Calculated properties

ordered Cd0.5Zn0.5SiO3 (space group C2/c, No. 15) by r2SCAN → volume 11 Å³ per atom
Ba3Pd2 (space group R-3m, No. 166) by r2SCAN → formation energy -0.5 eV per atom